Relaxed structures from a DFT study of the C vacancy at the Si core of the basal 90° Shockley partial in SiC (P63mc)

They can include metastable forms and reference structures, such as a clean host or a free molecule. Learned potentials proposed many of the starting structures, and made any amorphous part.

The defect in the dipole's cell (C447Si448), relaxed in r2SCAN:
895
Lattice="19.5304 -20.1947 -1.4829 17.7455 20.1947 1.5496 0 0 12.3107" pbc="T T T"
C 7.009 -2.98 -0.083
Si 5.331 -2.254 -0.105
C 19.105 -17.969 -0.04
Si 20.904 -17.345 -0.039
C 20.987 -15.451 -0.015
C 15.69 -15.423 -0.018
Si 17.464 -14.801 -0.012
Si 22.78 -14.826 -0.008
C 17.5 -12.908 0.01
C 22.819 -12.92 0.017
Si 15.737 -12.276 0.013
Si 21.045 -12.286 0.017
Si 26.395 -12.312 0.041
C 10.426 -10.415 0.027
C 15.736 -10.396 0.033
C 21.055 -10.391 0.036
C 26.4 -10.394 0.039
Si 13.962 -9.779 0.034
Si 19.274 -9.761 0.039
Si 24.621 -9.747 0.041
C 8.644 -7.951 0.009
C 29.968 -7.818 0.033
Si 10.417 -7.357 0.04
C 31.808 -5.308 0.009
Si 6.93 -4.853 -0.031
Si 28.177 -4.57 0.024
C 33.734 -2.804 -0.021
C 28.169 -2.597 -0.007
Si 31.966 -2.143 -0.035
C 13.94 -7.9 0.053
C 19.251 -7.864 0.06
C 24.615 -7.83 0.058
Si 15.695 -7.26 0.062
Si 21.023 -7.232 0.064
Si 26.398 -7.175 0.055
C 10.409 -5.507 0.064
C 15.643 -5.376 0.088
C 20.968 -5.34 0.088
C 26.382 -5.254 0.072
Si 12.136 -4.819 0.088
Si 17.391 -4.729 0.093
Si 22.737 -4.693 0.093
C 12.082 -2.934 0.137
C 17.276 -2.837 0.12
C 22.62 -2.8 0.125
Si 15.48 -2.22 0.131
Si 20.792 -2.189 0.122
Si 26.225 -2.073 0.129
C 20.576 -0.306 0.145
Si 18.77 0.32 0.138
Si 10.319 -2.407 0.16
C 15.255 -0.335 0.162
Si 13.427 0.278 0.205
Si 24.048 0.369 0.199
C 25.842 -0.218 0.301
C 9.897 -0.573 0.456
C 8.309 -0.558 1.101
C 29.62 -0.189 1.299
C 4.435 -2.877 1.446
Si 7.888 -2.391 1.443
Si 2.712 -2.213 1.447
C 2.932 -0.318 1.407
Si 4.76 0.293 1.362
Si 31.411 0.39 1.419
C 4.941 2.185 1.427
Si 6.781 2.769 1.437
Si 18.247 -17.332 1.502
C 23.661 -15.47 1.528
C 18.331 -15.441 1.523
Si 14.834 -14.776 1.526
Si 20.113 -14.812 1.528
C 14.857 -12.893 1.548
Si 7.762 -7.351 1.541
C 7.776 -5.495 1.523
Si 30.92 -4.646 1.544
C 30.997 -2.749 1.517
Si 34.669 -2.181 1.515
Si 29.207 -2.044 1.492
C 34.88 -0.289 1.481
Si 36.685 0.334 1.494
C 31.587 2.278 1.494
Si 33.362 2.883 1.507
Si 28.167 3.022 1.525
C 6.825 4.679 1.493
C 28.179 4.87 1.542
Si 29.949 5.452 1.538
C 12.192 9.784 1.512
Si 10.421 10.444 1.52
Si 15.767 10.418 1.539
C 15.792 12.318 1.51
C 21.091 12.282 1.537
Si 17.577 12.934 1.521
Si 22.864 12.885 1.538
Si 12.235 12.984 1.503
C 17.641 14.826 1.499
C 22.904 14.762 1.511
Si 14.094 15.496 1.483
Si 19.432 15.452 1.497
C 19.553 17.349 1.466
Si 17.81 17.997 1.463
C 20.154 -12.913 1.551
C 25.494 -12.943 1.572
Si 13.091 -12.271 1.551
Si 18.385 -12.283 1.553
Si 23.717 -12.294 1.563
C 13.086 -10.405 1.569
C 18.39 -10.394 1.573
C 23.729 -10.388 1.577
Si 11.311 -9.806 1.568
Si 16.614 -9.765 1.576
Si 21.945 -9.755 1.579
Si 27.289 -9.743 1.581
C 11.299 -7.945 1.579
C 16.588 -7.876 1.597
C 21.929 -7.851 1.599
C 27.293 -7.814 1.589
Si 13.052 -7.298 1.595
Si 18.352 -7.244 1.603
Si 23.707 -7.209 1.602
Si 29.073 -7.162 1.571
C 13.017 -5.425 1.622
C 18.294 -5.356 1.627
C 23.665 -5.31 1.624
C 29.09 -5.228 1.563
Si 9.539 -4.917 1.605
Si 14.75 -4.753 1.632
Si 20.053 -4.715 1.632
Si 25.445 -4.644 1.625
C 26.431 2.391 1.641
C 12.241 4.677 1.613
C 17.616 4.726 1.629
C 22.921 4.761 1.62
Si 8.633 5.291 1.562
Si 14.023 5.339 1.627
Si 19.379 5.364 1.621
Si 24.663 5.432 1.602
C 8.645 7.223 1.553
C 13.994 7.246 1.615
C 19.336 7.257 1.597
C 24.639 7.302 1.584
C 29.953 7.321 1.559
Si 12.206 7.87 1.571
Si 17.555 7.88 1.598
Si 22.863 7.894 1.59
Si 28.179 7.922 1.565
C 17.535 9.773 1.57
C 22.841 9.766 1.575
Si 21.068 10.396 1.573
Si 26.393 10.38 1.571
C 9.555 -3.086 1.67
C 14.65 -2.86 1.667
C 19.933 -2.823 1.658
C 25.351 -2.744 1.665
Si 12.867 -2.26 1.686
Si 18.124 -2.203 1.66
Si 23.486 -2.157 1.669
C 17.919 -0.318 1.677
C 23.219 -0.279 1.723
Si 16.106 0.31 1.692
Si 21.419 0.337 1.688
C 10.513 2.088 1.652
C 15.938 2.205 1.667
C 21.25 2.228 1.655
Si 12.307 2.773 1.654
Si 17.702 2.836 1.654
Si 22.988 2.876 1.652
C 12.577 -0.376 1.77
Si 10.706 0.188 1.896
Si 26.624 0.545 1.884
Si 7.494 0.208 2.747
Si 28.833 0.551 2.804
C 5.62 -0.36 2.873
C 19.105 -17.97 3.038
Si 20.904 -17.345 3.038
Si 6.93 -4.853 3.046
C 7.009 -2.98 2.995
Si 5.331 -2.254 2.973
Si 31.967 -2.144 3.045
C 32.237 -0.258 2.971
Si 2.074 0.321 2.955
Si 34.037 0.351 3.016
C 7.689 2.108 2.967
C 2.244 2.213 2.978
C 34.207 2.241 3.044
C 29.009 2.397 3.041
Si 4.059 2.827 2.974
Si 30.768 2.946 3.042
Si 5.935 5.334 3.032
Si 13.08 10.43 3.034
C 13.117 12.344 3.044
Si 14.906 12.975 3.031
C 20.284 14.805 3.043
C 14.968 14.862 3.024
Si 22.065 15.421 3.041
Si 16.776 15.472 3.032
C 16.895 17.367 3.007
C 20.987 -15.451 3.063
C 15.69 -15.424 3.06
Si 17.464 -14.801 3.066
Si 22.78 -14.826 3.07
C 17.5 -12.908 3.088
C 22.818 -12.921 3.096
Si 15.737 -12.276 3.09
Si 21.044 -12.286 3.095
Si 26.395 -12.311 3.118
C 10.426 -10.415 3.104
C 15.736 -10.396 3.11
C 21.054 -10.391 3.114
C 26.404 -10.393 3.121
Si 13.962 -9.779 3.112
Si 19.274 -9.761 3.117
Si 24.623 -9.746 3.121
C 8.644 -7.951 3.086
C 13.94 -7.9 3.131
C 19.251 -7.864 3.138
C 24.617 -7.829 3.137
C 29.965 -7.812 3.107
Si 10.417 -7.357 3.118
Si 15.695 -7.259 3.139
Si 21.023 -7.231 3.142
Si 26.399 -7.175 3.135
C 10.409 -5.508 3.142
C 31.806 -5.295 3.083
Si 28.178 -4.57 3.103
C 33.735 -2.805 3.061
C 28.169 -2.597 3.072
Si 9.55 2.698 3.142
C 9.537 4.633 3.121
C 25.545 4.832 3.14
C 30.813 4.818 3.071
Si 11.332 5.308 3.143
Si 27.3 5.467 3.092
C 11.329 7.232 3.122
C 16.669 7.258 3.143
C 21.988 7.269 3.132
C 27.293 7.328 3.102
Si 9.541 7.872 3.093
Si 20.208 7.884 3.135
Si 25.517 7.913 3.117
C 9.532 9.795 3.063
C 14.851 9.79 3.054
C 20.167 9.768 3.123
C 25.505 9.774 3.111
Si 18.38 10.407 3.123
Si 23.73 10.386 3.106
C 18.443 12.3 3.069
C 23.734 12.258 3.082
Si 20.224 12.915 3.07
C 15.643 -5.376 3.166
C 20.968 -5.34 3.165
C 26.383 -5.253 3.151
Si 12.136 -4.819 3.165
Si 17.391 -4.729 3.171
Si 22.737 -4.693 3.171
C 12.082 -2.934 3.214
C 17.276 -2.837 3.197
C 22.62 -2.8 3.203
Si 10.319 -2.406 3.237
Si 15.48 -2.22 3.208
Si 20.792 -2.189 3.2
Si 26.225 -2.073 3.207
C 15.254 -0.334 3.238
C 20.577 -0.306 3.222
Si 18.77 0.32 3.214
C 13.248 2.177 3.207
C 18.607 2.211 3.193
C 23.868 2.26 3.196
Si 15.02 2.829 3.202
Si 20.357 2.85 3.189
Si 25.57 2.971 3.178
C 14.935 4.731 3.179
C 20.275 4.738 3.164
Si 16.712 5.358 3.164
Si 22.028 5.382 3.154
Si 14.89 7.899 3.15
Si 13.428 0.282 3.282
Si 24.047 0.369 3.276
C 25.842 -0.219 3.379
C 9.897 -0.57 3.534
C 8.309 -0.558 4.179
C 29.621 -0.191 4.377
Si 4.76 0.292 4.44
C 4.434 -2.878 4.524
Si 7.888 -2.391 4.52
Si 2.711 -2.216 4.526
C 2.931 -0.32 4.485
Si 31.412 0.389 4.497
C 4.941 2.184 4.504
Si 6.782 2.769 4.514
C 19.554 17.35 4.543
Si 17.81 17.997 4.542
C 18.007 19.892 4.515
Si 18.247 -17.332 4.58
C 23.661 -15.471 4.605
C 18.33 -15.441 4.601
Si 14.834 -14.776 4.603
Si 20.113 -14.812 4.606
C 14.857 -12.893 4.626
C 20.153 -12.913 4.629
C 25.493 -12.943 4.649
Si 13.091 -12.271 4.629
Si 18.384 -12.283 4.631
Si 23.717 -12.294 4.64
C 13.086 -10.405 4.647
Si 11.311 -9.806 4.646
Si 7.762 -7.351 4.618
C 7.776 -5.495 4.6
C 29.092 -5.229 4.643
Si 30.923 -4.651 4.628
C 30.998 -2.752 4.598
Si 34.67 -2.183 4.595
Si 29.208 -2.046 4.571
C 34.881 -0.29 4.56
Si 36.685 0.333 4.572
C 31.587 2.277 4.572
Si 33.362 2.883 4.585
Si 28.166 3.022 4.602
C 6.826 4.679 4.57
C 28.179 4.87 4.619
Si 8.633 5.292 4.639
Si 29.948 5.452 4.616
C 8.644 7.224 4.63
C 29.953 7.321 4.637
Si 28.178 7.922 4.642
C 12.188 9.8 4.573
C 22.845 9.766 4.646
Si 21.073 10.394 4.644
Si 26.393 10.38 4.647
Si 10.422 10.454 4.595
Si 15.591 10.508 4.617
C 21.092 12.281 4.613
C 15.786 12.374 4.568
Si 17.577 12.943 4.596
Si 22.865 12.885 4.615
Si 12.226 13.007 4.572
C 17.642 14.832 4.577
C 22.903 14.762 4.589
Si 14.096 15.494 4.567
Si 19.432 15.454 4.575
C 18.389 -10.394 4.651
C 23.729 -10.389 4.655
Si 16.613 -9.765 4.654
Si 21.945 -9.755 4.657
Si 27.3 -9.743 4.662
C 11.299 -7.945 4.657
C 16.588 -7.876 4.675
C 21.929 -7.851 4.677
C 27.298 -7.815 4.669
Si 13.052 -7.298 4.672
Si 18.352 -7.244 4.68
Si 23.708 -7.209 4.68
Si 29.08 -7.163 4.651
C 13.017 -5.425 4.7
C 18.294 -5.356 4.705
C 23.665 -5.31 4.702
Si 9.539 -4.917 4.682
Si 14.75 -4.753 4.71
Si 20.053 -4.715 4.709
Si 25.445 -4.644 4.703
C 9.555 -3.086 4.746
C 14.65 -2.86 4.744
C 19.933 -2.823 4.736
C 25.351 -2.745 4.743
Si 18.125 -2.204 4.738
Si 23.486 -2.157 4.746
C 10.519 2.094 4.729
C 15.94 2.2 4.74
C 21.25 2.227 4.731
C 26.431 2.391 4.718
Si 12.315 2.783 4.733
Si 17.704 2.831 4.727
Si 22.987 2.876 4.728
C 12.257 4.696 4.694
C 17.617 4.716 4.701
C 22.921 4.76 4.695
Si 14.045 5.374 4.729
Si 19.376 5.366 4.698
Si 24.663 5.431 4.678
C 19.326 7.264 4.676
C 24.64 7.301 4.66
Si 12.226 7.894 4.664
Si 17.535 7.883 4.687
Si 22.865 7.894 4.664
C 17.427 9.781 4.692
Si 12.867 -2.26 4.763
C 12.578 -0.376 4.846
C 17.92 -0.319 4.754
C 23.219 -0.279 4.801
Si 16.106 0.307 4.768
Si 21.419 0.336 4.764
C 14.043 7.338 4.752
Si 10.709 0.19 4.973
Si 26.624 0.545 4.961
Si 7.493 0.208 5.825
Si 28.833 0.551 5.881
C 5.62 -0.361 5.95
C 32.238 -0.26 6.049
Si 2.074 0.32 6.032
C 7.689 2.107 6.044
Si 13.191 10.518 5.989
C 19.105 -17.97 6.116
Si 20.904 -17.346 6.116
C 20.987 -15.451 6.141
C 15.69 -15.424 6.138
Si 17.464 -14.801 6.143
Si 22.78 -14.827 6.148
Si 6.93 -4.854 6.124
C 7.009 -2.98 6.072
C 33.735 -2.81 6.14
C 28.169 -2.598 6.15
Si 5.331 -2.255 6.051
Si 31.967 -2.147 6.124
Si 34.037 0.35 6.094
C 2.243 2.212 6.055
C 34.207 2.24 6.121
C 29.009 2.397 6.119
Si 4.059 2.826 6.051
Si 30.768 2.945 6.12
C 30.813 4.818 6.149
Si 5.935 5.334 6.109
C 9.551 9.795 6.141
C 18.447 12.288 6.137
C 13.104 12.396 6.111
Si 20.224 12.913 6.145
Si 14.909 12.956 6.119
C 14.975 14.85 6.114
C 20.283 14.802 6.119
Si 22.064 15.419 6.119
Si 16.775 15.465 6.112
C 16.895 17.363 6.087
C 17.5 -12.908 6.166
C 22.818 -12.921 6.173
Si 15.737 -12.276 6.168
Si 21.044 -12.287 6.172
Si 26.396 -12.313 6.194
C 10.425 -10.415 6.182
C 15.735 -10.396 6.188
C 21.054 -10.391 6.192
C 26.407 -10.395 6.195
Si 13.961 -9.779 6.19
Si 19.273 -9.761 6.194
Si 24.625 -9.747 6.197
C 8.644 -7.952 6.163
C 13.939 -7.9 6.209
C 19.251 -7.864 6.215
C 24.618 -7.83 6.214
C 29.979 -7.821 6.187
Si 10.417 -7.357 6.195
Si 15.695 -7.26 6.217
Si 21.023 -7.231 6.22
Si 26.401 -7.175 6.212
C 10.409 -5.508 6.219
C 15.643 -5.376 6.243
C 20.968 -5.34 6.243
C 26.384 -5.254 6.229
C 31.811 -5.306 6.172
Si 12.136 -4.819 6.243
Si 17.391 -4.729 6.248
Si 22.737 -4.693 6.248
Si 28.179 -4.572 6.182
Si 9.549 2.696 6.219
C 9.535 4.631 6.197
C 20.277 4.733 6.238
C 25.545 4.832 6.217
Si 11.329 5.305 6.218
Si 16.727 5.328 6.246
Si 22.031 5.38 6.23
Si 27.3 5.467 6.17
C 11.324 7.23 6.191
C 16.723 7.206 6.24
C 21.994 7.265 6.207
C 27.293 7.328 6.179
Si 9.543 7.871 6.168
Si 20.218 7.879 6.209
Si 25.517 7.913 6.194
C 20.188 9.763 6.181
C 25.506 9.773 6.187
Si 18.409 10.394 6.181
Si 23.73 10.385 6.181
C 23.734 12.258 6.159
C 12.082 -2.934 6.291
C 17.276 -2.837 6.275
C 22.62 -2.8 6.281
Si 10.319 -2.407 6.314
Si 15.48 -2.221 6.285
Si 20.792 -2.189 6.277
Si 26.225 -2.074 6.285
C 15.255 -0.336 6.315
C 20.577 -0.306 6.299
Si 18.771 0.318 6.291
C 13.249 2.17 6.284
C 18.607 2.209 6.271
C 23.867 2.259 6.273
Si 15.023 2.813 6.274
Si 20.358 2.847 6.265
Si 25.57 2.971 6.255
C 14.947 4.705 6.254
Si 13.428 0.278 6.359
Si 24.047 0.369 6.353
Si 14.995 7.91 6.392
C 25.842 -0.219 6.456
C 9.897 -0.572 6.61
C 8.309 -0.558 7.256
C 29.621 -0.191 7.454
Si 4.76 0.292 7.517
C 4.434 -2.878 7.601
Si 7.888 -2.392 7.598
Si 2.71 -2.218 7.601
Si 29.208 -2.047 7.648
C 2.931 -0.321 7.562
C 34.882 -0.292 7.637
Si 36.685 0.332 7.649
Si 31.412 0.388 7.575
C 4.941 2.184 7.582
Si 6.781 2.769 7.592
C 6.825 4.678 7.647
C 12.312 9.788 7.62
C 15.765 12.195 7.625
Si 14.098 15.486 7.647
C 19.549 17.34 7.621
Si 17.809 17.993 7.62
C 18.008 19.89 7.593
Si 18.247 -17.333 7.657
C 23.661 -15.471 7.683
C 18.33 -15.441 7.679
Si 14.834 -14.776 7.681
Si 20.113 -14.812 7.683
C 14.857 -12.893 7.703
C 20.153 -12.913 7.707
C 25.494 -12.944 7.726
Si 13.091 -12.271 7.706
Si 18.384 -12.283 7.708
Si 23.717 -12.295 7.717
C 13.086 -10.405 7.724
C 18.389 -10.394 7.729
C 23.729 -10.389 7.731
Si 11.31 -9.806 7.724
Si 16.613 -9.765 7.731
Si 21.945 -9.755 7.734
Si 27.31 -9.745 7.729
C 11.299 -7.945 7.735
C 27.301 -7.817 7.745
Si 7.762 -7.351 7.696
Si 13.051 -7.298 7.75
Si 29.083 -7.17 7.729
C 7.776 -5.495 7.678
C 29.093 -5.234 7.72
Si 30.923 -4.654 7.706
C 30.997 -2.754 7.676
Si 34.671 -2.187 7.67
C 31.587 2.276 7.65
Si 33.361 2.883 7.663
Si 28.166 3.022 7.68
C 28.178 4.87 7.697
Si 8.633 5.291 7.715
Si 29.948 5.452 7.693
C 8.644 7.223 7.704
C 24.642 7.3 7.737
C 29.953 7.321 7.714
Si 12.236 7.868 7.716
Si 22.867 7.892 7.742
Si 28.178 7.922 7.72
C 17.587 9.731 7.739
C 22.848 9.764 7.723
Si 15.769 10.173 7.697
Si 10.481 10.445 7.653
Si 21.078 10.392 7.717
Si 26.393 10.38 7.725
C 21.091 12.279 7.689
Si 17.558 12.885 7.665
Si 22.864 12.884 7.692
Si 12.238 12.988 7.665
C 17.628 14.796 7.652
C 22.903 14.761 7.666
Si 19.424 15.438 7.652
C 16.587 -7.876 7.753
C 21.929 -7.851 7.754
Si 18.352 -7.244 7.758
Si 23.708 -7.209 7.757
C 13.017 -5.425 7.777
C 18.294 -5.357 7.782
C 23.665 -5.31 7.779
Si 9.539 -4.917 7.759
Si 14.75 -4.753 7.787
Si 20.053 -4.715 7.787
Si 25.445 -4.644 7.78
C 9.556 -3.087 7.824
C 14.65 -2.861 7.822
C 19.934 -2.823 7.813
C 25.351 -2.745 7.821
Si 12.867 -2.261 7.841
Si 18.125 -2.205 7.816
Si 23.486 -2.157 7.824
C 17.921 -0.32 7.832
Si 16.107 0.304 7.846
Si 21.419 0.336 7.842
C 10.511 2.083 7.807
C 15.941 2.195 7.818
C 21.25 2.226 7.809
C 26.431 2.391 7.796
Si 12.304 2.765 7.809
Si 17.706 2.825 7.811
Si 22.987 2.875 7.806
C 12.24 4.664 7.766
C 17.626 4.709 7.79
C 22.922 4.759 7.773
Si 14.026 5.307 7.789
Si 19.391 5.35 7.78
Si 24.663 5.431 7.756
C 13.995 7.194 7.803
C 19.367 7.237 7.762
Si 17.599 7.845 7.766
C 12.577 -0.379 7.924
C 23.219 -0.28 7.879
Si 26.624 0.545 8.038
Si 10.704 0.185 8.051
Si 7.493 0.207 8.903
C 5.62 -0.361 9.028
Si 28.833 0.551 8.958
C 7.009 -2.98 9.149
Si 5.331 -2.255 9.128
C 32.239 -0.262 9.127
Si 2.074 0.319 9.109
C 7.687 2.106 9.122
C 2.243 2.212 9.133
Si 4.058 2.826 9.128
C 19.105 -17.97 9.193
Si 20.904 -17.346 9.193
C 20.987 -15.451 9.218
C 15.69 -15.424 9.215
Si 17.464 -14.801 9.221
Si 22.78 -14.827 9.225
C 17.5 -12.908 9.243
Si 15.737 -12.276 9.246
Si 21.045 -12.287 9.25
C 8.643 -7.952 9.241
C 31.812 -5.317 9.243
Si 6.931 -4.853 9.201
C 33.737 -2.819 9.21
C 28.168 -2.599 9.226
Si 31.969 -2.15 9.199
Si 34.038 0.35 9.17
C 34.207 2.24 9.198
C 29.009 2.397 9.196
Si 30.768 2.945 9.197
C 30.812 4.818 9.226
Si 5.935 5.334 9.186
Si 27.3 5.467 9.248
Si 9.545 7.869 9.239
C 9.57 9.792 9.204
Si 13.123 10.409 9.212
C 13.121 12.32 9.202
C 18.446 12.286 9.219
C 23.733 12.258 9.237
Si 14.916 12.897 9.183
Si 20.224 12.912 9.221
C 14.978 14.812 9.176
C 20.282 14.801 9.197
Si 22.064 15.419 9.195
Si 16.774 15.451 9.184
C 16.894 17.354 9.161
C 22.819 -12.921 9.251
Si 26.397 -12.313 9.27
C 10.424 -10.415 9.26
C 15.736 -10.396 9.266
C 21.054 -10.391 9.269
C 26.411 -10.394 9.267
Si 13.962 -9.779 9.267
Si 19.274 -9.761 9.272
Si 24.626 -9.747 9.271
C 13.939 -7.9 9.286
C 19.251 -7.864 9.293
C 24.618 -7.83 9.291
C 29.973 -7.824 9.268
Si 10.416 -7.357 9.273
Si 15.695 -7.26 9.295
Si 21.023 -7.232 9.297
Si 26.401 -7.176 9.288
C 10.409 -5.508 9.297
C 15.643 -5.376 9.321
C 20.968 -5.34 9.32
C 26.383 -5.255 9.306
Si 12.136 -4.82 9.321
Si 17.391 -4.729 9.326
Si 22.737 -4.693 9.326
Si 28.178 -4.573 9.258
Si 9.547 2.694 9.296
Si 20.36 2.844 9.347
Si 25.57 2.971 9.333
C 9.534 4.629 9.274
C 14.942 4.694 9.331
C 20.282 4.728 9.323
C 25.545 4.832 9.295
Si 11.328 5.299 9.29
Si 16.716 5.338 9.321
Si 22.034 5.378 9.311
C 11.324 7.228 9.259
C 16.679 7.235 9.301
C 22.004 7.263 9.29
C 27.293 7.327 9.257
Si 14.884 7.84 9.325
Si 20.231 7.876 9.293
Si 25.518 7.912 9.272
C 14.879 9.733 9.289
C 20.212 9.761 9.268
C 25.506 9.773 9.265
Si 18.442 10.392 9.267
Si 23.731 10.384 9.259
C 12.082 -2.934 9.37
C 17.276 -2.837 9.353
C 22.62 -2.8 9.358
Si 10.319 -2.408 9.392
Si 15.48 -2.221 9.363
Si 20.793 -2.189 9.355
Si 26.225 -2.074 9.362
C 15.255 -0.337 9.394
C 20.577 -0.307 9.377
Si 13.427 0.275 9.438
Si 18.771 0.317 9.371
Si 24.047 0.369 9.431
C 13.246 2.167 9.362
C 18.609 2.207 9.352
C 23.867 2.259 9.351
Si 15.023 2.807 9.355
C 25.842 -0.219 9.534
C 9.896 -0.574 9.688
C 8.309 -0.558 10.334
C 29.621 -0.191 10.531
C 2.931 -0.319 10.64
Si 4.76 0.292 10.595
Si 18.247 -17.332 10.734
C 4.435 -2.877 10.679
Si 7.888 -2.392 10.676
Si 2.712 -2.215 10.68
Si 34.669 -2.186 10.745
Si 29.208 -2.047 10.724
C 34.881 -0.291 10.714
Si 36.685 0.333 10.726
Si 31.412 0.389 10.651
C 4.941 2.184 10.659
C 31.587 2.277 10.727
Si 6.781 2.769 10.67
Si 33.362 2.883 10.74
C 6.825 4.678 10.724
C 15.796 12.298 10.743
Si 12.241 12.974 10.74
C 17.641 14.818 10.731
C 22.904 14.762 10.744
Si 19.431 15.448 10.73
Si 14.101 15.473 10.714
C 19.553 17.346 10.699
Si 17.809 17.992 10.695
C 18.007 19.889 10.67
C 23.661 -15.47 10.761
C 18.331 -15.441 10.756
Si 14.834 -14.776 10.758
Si 20.113 -14.812 10.761
C 14.857 -12.893 10.781
C 20.154 -12.913 10.784
C 25.495 -12.943 10.804
Si 13.091 -12.271 10.784
Si 18.385 -12.283 10.786
Si 23.718 -12.294 10.795
C 13.086 -10.405 10.802
C 18.389 -10.394 10.806
C 23.73 -10.389 10.807
Si 11.31 -9.806 10.801
Si 16.614 -9.765 10.809
Si 21.946 -9.755 10.811
Si 27.293 -9.745 10.812
C 11.299 -7.945 10.812
C 16.588 -7.876 10.83
C 21.929 -7.851 10.832
C 27.295 -7.816 10.823
Si 7.761 -7.351 10.774
Si 13.051 -7.298 10.828
Si 18.352 -7.244 10.836
Si 23.707 -7.209 10.834
Si 29.077 -7.167 10.805
C 7.775 -5.495 10.756
C 29.091 -5.232 10.796
Si 9.539 -4.918 10.837
Si 30.923 -4.656 10.779
C 30.999 -2.755 10.75
Si 28.166 3.022 10.758
C 12.238 4.67 10.844
C 28.178 4.87 10.775
Si 8.632 5.29 10.792
Si 24.665 5.431 10.835
Si 29.948 5.452 10.771
C 8.645 7.223 10.78
C 19.344 7.251 10.832
C 24.644 7.3 10.817
C 29.953 7.321 10.792
Si 12.209 7.862 10.804
Si 17.563 7.87 10.833
Si 22.871 7.892 10.823
Si 28.178 7.922 10.798
C 12.211 9.776 10.754
C 17.553 9.761 10.806
C 22.854 9.765 10.805
Si 10.438 10.44 10.755
Si 15.782 10.398 10.79
Si 21.087 10.394 10.801
Si 26.392 10.38 10.804
C 21.092 12.281 10.768
Si 17.578 12.925 10.753
Si 22.865 12.885 10.77
C 13.017 -5.425 10.855
C 18.294 -5.357 10.86
C 23.665 -5.31 10.857
Si 14.75 -4.753 10.865
Si 20.053 -4.715 10.865
Si 25.444 -4.644 10.857
C 9.555 -3.087 10.902
C 14.65 -2.86 10.9
C 19.934 -2.823 10.891
C 25.351 -2.745 10.898
Si 12.866 -2.261 10.919
Si 18.125 -2.205 10.894
Si 23.486 -2.157 10.902
C 17.921 -0.32 10.911
Si 16.107 0.304 10.925
Si 21.419 0.335 10.921
C 10.511 2.084 10.884
C 15.941 2.196 10.899
C 21.251 2.225 10.889
C 26.431 2.391 10.874
Si 12.305 2.767 10.886
Si 17.704 2.83 10.887
Si 22.988 2.875 10.885
C 17.619 4.718 10.865
C 22.923 4.758 10.853
Si 14.023 5.32 10.861
Si 19.383 5.359 10.855
C 13.991 7.222 10.855
C 12.577 -0.379 11.003
C 23.22 -0.28 10.957
Si 10.705 0.185 11.128
Si 26.624 0.545 11.116
Si 7.493 0.207 11.98
Si 28.833 0.551 12.035
C 5.62 -0.36 12.106
C 32.237 -0.258 12.204
Si 2.074 0.321 12.187
Si 34.037 0.351 12.248
C 7.687 2.106 12.2
C 2.244 2.213 12.211
Si 4.059 2.827 12.206
C 16.895 17.362 12.24
C 34.207 2.241 12.276
C 29.009 2.397 12.274
Si 30.768 2.945 12.274
C 30.813 4.818 12.304
Si 5.935 5.334 12.264
Si 27.3 5.467 12.326
C 11.313 7.221 12.345
C 27.293 7.328 12.336
Si 9.535 7.868 12.322
C 9.536 9.792 12.294
C 14.879 9.771 12.325
C 20.202 9.765 12.344
C 25.505 9.773 12.346
Si 13.104 10.418 12.292
Si 18.434 10.401 12.339
Si 23.729 10.385 12.342
C 13.123 12.331 12.281
C 18.451 12.297 12.301
C 23.733 12.258 12.316
Si 14.915 12.946 12.275
Si 20.228 12.916 12.302
C 14.973 14.841 12.262
C 20.285 14.805 12.275
Si 22.066 15.421 12.273
Si 16.776 15.464 12.264
C 13.246 2.171 12.44
C 18.607 2.212 12.429
C 23.868 2.26 12.43
Si 9.547 2.694 12.374
Si 15.021 2.816 12.432
Si 20.358 2.848 12.424
Si 25.57 2.971 12.411
C 9.531 4.628 12.352
C 14.938 4.706 12.406
C 20.277 4.734 12.398
C 25.546 4.832 12.374
Si 11.324 5.298 12.372
Si 16.711 5.349 12.397
Si 22.031 5.38 12.388
C 16.672 7.248 12.375
C 21.995 7.266 12.365
Si 14.886 7.871 12.377
Si 20.219 7.88 12.366
Si 25.518 7.913 12.352
C 18.007 19.892 13.748
